At the HSE06 hybrid DFT level, a Si vacancy with added 4 H near the interface of SiO2 on the polar faces of 4H-SiC (interface 1 (SiO2 on the silicon face, (0001), of 4H-SiC), 0.7 Å into the 4H-SiC) (remark: one site in one model; not checked against measurements) shows a binding energy (positive if bound) relative to 4 separate atoms of interstitial H 7.0 Å into the 4H-SiC (Fermi level at the CBM of 4H-SiC) of 8.62 eV.